DFT results

Formula & Symmetry & Method & ρ [g/cm3] & ⟨dNN⟩ [Å] & Length of lattice vector a [Å] & Lattice constant b [Å] & Lattice constant c [Å] & Average of the 6 shortest interatomic distances from the Pd site [Å] \\
\hline
ZrPdGe2 & Pmc21 & GGA-PBEsol & 8.230 & 2.598 & 3.090 & 7.032 & 6.369 & 2.594 \\